Simulation summary

w-aluminum nitride, point defect Ta_Al | r2SCAN with HSE06 band edges | highest stable charge state 2 e | lowest thermodynamically stable charge state -1 e